DFT results

At the r2SCAN ΔSCF on r2SCAN+rVV10 geometries level, a C atom (in C5H8N2; bonded to 3 H and N; one of 2 alike) of reacted 1,3-dimethylimidazol-2-ylidene (turned into C5H8N2O (with O from the slab, with no bond to the surface)) on bare Cu₂O(111) surface (coverage 0.81 per nm²) (remark: not checked against measurements; another termination may be more stable; the surface is metastable, as it has a lower form; includes a rearrangement of the slab; other products may be lower) shows a core-level C 1s binding-energy shift (relative to C bonded to 3 H and N in gaseous IMe) of -0.01 eV, an initial-state part of the C 1s shift (relative to C bonded to 3 H and N in gaseous IMe) of 1.48 eV and a final-state (screening) part of the C 1s shift (relative to C bonded to 3 H and N in gaseous IMe) of -1.49 eV. According to r2SCAN ΔSCF on r2SCAN+rVV10 geometries, a C atom (bonded to 3 H and C; one of 4 alike) of intact adsorbed Hf(NEtMe)4 on dried a-SiO₂ with strained, exposed Si atoms and 1.4 free OH groups per nm² (coverage 0.69 per nm²) (remark: not checked against measurements; one small patch, and a learned potential made the glass; the surface is metastable, as it has a lower form; at best metastable, as a reacted form is lower) has a C 1s binding energy shift relative to C bonded to 3 H and one C in gas-phase Hf(NEtMe)4 of 0.08 eV. At the PBEsol ΔSCF on r2SCAN+rVV10 geometries level, a C atom (bonded to 3 H and Si; one of 3 alike) of intact adsorbed SiMe3(NMe2) on bare m-HfO₂(1̄11) surface (coverage 0.76 per nm²) (remark: not checked against measurements) shows a C 1s CLS (reference: C bonded to 3 H and 1 Si in gaseous TMSDMA) of 0.20 eV. At the PBEsol ΔSCF on HSE06 geometries level, a C atom (bonded to 1 C at 1.34 Å and 3 Si at 1.96 to 1.99 Å; bonded to the added C; 0.2 Å into the 4H-SiC from the interface) at interstitial C (charge +1; spin moment 1 μB; 1.1 Å into the amorphous SiO2 from the interface) in a stack of SiO₂ on (11̄00)-oriented SiC (4H polytype) (remark: atoms' shifts narrowly missed their lab check; one small model of the interface; the mean of any spin-split line; includes a wider rearrangement of the stack; atoms move off their sites) shows a ΔE_B(C 1s) relative to the mean E_B inside the 4H-SiC without the defect of 2.65 eV. According to r2SCAN ΔSCF on r2SCAN+rVV10 geometries, a C atom (in CH3In; bonded to 3 H and In) of the adsorbed product of the step O-H* + O-InMe2* → (O)2InMe* + CH4 (earlier: InMe3 binds at O-H and loses Me as CH4) on hydroxylated wurtzite ZnO(0001) (5.6 bridging OH/nm²) (coverage 0.92 per nm²) (remark: not checked against measurements; the slab has an unscreened polarization field; the product may have lower forms) has a C 1s XPS chemical shift vs. gas-phase In(CH3)3 (C bonded to 3 H and In) of -1.67 eV, a ground-state (initial-state) contribution to the C 1s binding-energy shift relative to C bonded to 3 H and In in gaseous InMe3 of -0.52 eV and a ΔE_FS, final-state part of the C 1s CLS referenced to C bound to 3 H and In in gaseous In(CH3)3 of -1.15 eV. At the r2SCAN ΔSCF on r2SCAN+rVV10 geometries level, a C atom (bonded to O and S, and to Si and Ti of the surface) of intact adsorbed COS on bare, unpassivated (001) surface of the C54 polymorph of TiSi₂ (coverage 0.64 per nm²) (remark: not checked against measurements; the thin slab distorts; the surface is metastable, as it has a lower form; partly dissociated, with a bond stretched by over 18%) shows a C 1s BE shift (adsorbate-free surface WF added, ref. C bound to O and S in COS gas) of -6.59 eV, an initial-state part of the C 1s shift (relative to C bonded to O and S in gaseous COS, after adding the adsorbate-free surface's work function) of -2.01 eV and a final-state (screening) part of the C 1s shift (relative to C bonded to O and S in gaseous COS, after adding the adsorbate-free surface's work function) of -4.58 eV. At the PBEsol ΔSCF on r2SCAN+rVV10 geometries level, a C atom (bonded to N and 3 C; C-N 1.44 Å, C-C 1.53 to 1.54 Å) of intact adsorbed Mo(NtBu)2(NMe2)2 on am-Al₂O₃ with a surface OH concentration of 7.2 per nm² (coverage 0.45 per nm²) (remark: not checked against measurements; one small patch, and a learned potential made the glass; the surface is metastable, as it has a lower form; at best metastable, as a reacted form is lower; a bond of the surface opens) shows a core-level C 1s binding-energy shift (relative to C bonded to N and 3 C in gaseous Mo(NtBu)2(NMe2)2) of 0.71 eV. At the HSE06 ΔSCF on r2SCAN+rVV10 geometries level, a C atom (bonded to 3 H and Si; one of 2 alike) of intact adsorbed SiMe2(NMe2)2 on bare InP(110) surface (coverage 0.68 per nm²) (remark: not checked against measurements) shows a C 1s core-level shift with respect to C bound to 3 H and Si in gaseous bis(dimethylamino)dimethylsilane of -0.12 eV. At the RPBE ΔSCF on r2SCAN+rVV10 geometries level, a C atom (in a molecule with no bond to the surface; bonded to H, 2 C and Ru; one of 8 alike) of intact adsorbed Ru(EtCp)2 on Ru(0001) fully covered with fcc-site H (coverage 0.99 per nm²) (remark: not checked against measurements; the hole is probably overscreened in this small cell) shows a core-level C 1s binding-energy shift (relative to C bonded to H, 2 C and Ru in gaseous Ru(EtCp)2, a mean over 8 such atoms, after adding the adsorbate-free surface's work function) of -0.54 eV. At the PBEsol ΔSCF on r2SCAN+rVV10 geometries level, a C atom (in CH3; bonded to 3 H, and to In of the surface) of the adsorbed product of the step InMe3 → InMe2* + Me* on bare InAs(110) surface (coverage 0.64 per nm²) (remark: not checked against measurements; the product may have lower forms) shows a C 1s XPS chemical shift vs. gas-phase In(CH3)3 (C bonded to 3 H and In) of -1.60 eV. According to HSE06 ΔSCF on r2SCAN+rVV10 geometries, a C atom (in C6H18HfN3; bonded to 3 H and N; one of 6 alike) of the adsorbed product of the step Ge-H* + Hf(NMe2)4 → Ge-Hf(NMe2)3* + HNMe2 on Ge(100)-(2×1), with one H on each dimer atom (coverage 0.78 per nm²) (remark: not checked against measurements; the product may have lower forms) has a carbon 1s core-electron binding-energy shift relative to C bonded to 3 H and N in gaseous Hf(NMe2)4, averaged over 8 such atoms of -0.05 eV. According to HSE06 ΔSCF on r2SCAN geometries, Sc on Si's site next to interstitial C in 4H-SiC (P63mc) (4H polytype, charge +1, on the Si site with 4 C at 1.88 to 1.89 Å and the C site with 4 Si at 1.89 Å, atom: C with 1 C at 1.26 Å, 1 Si at 1.82 Å and 1 Sc at 2.23 Å, part of the defect) (remark: such values missed their lab check) has a C 1s XPS chemical shift vs. the mean of all carbon sites in the defect-free crystal of 1.92 eV.